1. rhombohedral Ga<sub>2</sub>TlCsBr<sub>8</sub> (R-3, #148): r²SCAN+rVV10 hole mass (in the ab plane) 1.8 m_e, hole mass (along c) 7.5 m_e
2. orthorhombic TaSr<sub>2</sub>Li<sub>3</sub>N<sub>4</sub> (Pnnm, #58): r2SCAN meta-GGA mean Bader basin volume (Li) 3.2 Å³, mean Bader basin volume (Sr) 17.6 Å³, mean Bader basin volume (Ta) 12.5 Å³, mean Bader basin volume (N) 19.7 Å³
3. Ag4Au2Sn3 (C2/m): r2SCAN meta-GGA resistivity times mean free path along worst axis 18.2 ×10⁻¹⁶ Ω m²
4. tetragonal MoNbTi (I4mm, #107): r2SCAN meta-GGA reflectance (450 nm) 58 %, reflectance (550 nm) 60 %, reflectance (633 nm) 59 %, reflectance (650 nm) 60 %
5. layered MnLi<sub>2</sub>O<sub>3</sub>: r²SCAN+U bulk modulus 127 GPa
6. Co5Ge (Cmmm): r2SCAN meta-GGA magnetic moment 1.4 μB per atom
7. cubic Rh<sub>3</sub>Sb (Pm-3m, #221): r2SCAN meta-GGA absorption of a small sphere in water (400 to 700 nm) 7.4 μm²/μm³, absorption of a small sphere in water (700 to 1350 nm) 2.0 μm²/μm³
8. Ta6Mo5Au (Immm): r2SCAN meta-GGA absorption of a small sphere in water (400 to 700 nm) 11 μm²/μm³, absorption of a small sphere in water (700 to 1350 nm) 3.5 μm²/μm³
9. Cs2TcI2Br4 (I4/mmm): r²SCAN+rVV10 largest spin moment within a sphere 2.22 μB
10. tetragonal Ni<sub>2</sub>CrMo (I4/mmm, #139): r2SCAN meta-GGA unscreened plasma energy of free electrons 3.13 eV, least unscreened plasma energy over polarisations 2.96 eV, lowest plasmon 15.18 eV, plasmonic quality −ε1/ε2 at 633 nm 0.04, sunlight absorbed by an opaque piece 35 %, daylight through a 10 nm film 11 %
11. Mg2RhGa (P63/mmc): r2SCAN meta-GGA states at the Fermi level 0.57 per eV per atom
12. orthorhombic MnSrOS (Pnma, #62): r2SCAN meta-GGA electron mass (along b) 0.49 m_e, electron mass (along c) 0.50 m_e, electron mass (along a) 0.55 m_e